| Formula | Symmetry | Theory | Remark | Mixing energy relative to Ca$_{3}$SiO and Ca$_{3}$SnO in the Imma structure [meV per atom] |
|---|---|---|---|---|
| cubic Ca$_{6}$SnSiO$_{2}$ | Fm-3m, no. 225 | PBEsol+D3(BJ) | doubtful: it includes the strain energy of another functional's geometry | 5.790 |